Calculated properties

r2SCAN predicts that BaCaAg17 in R3m has an average QTAIM atomic volume of Ba of 25.8 Å³, an average QTAIM atomic volume of Ca of 15.8 Å³ and an average QTAIM atomic volume of Ag of 20.0 Å³.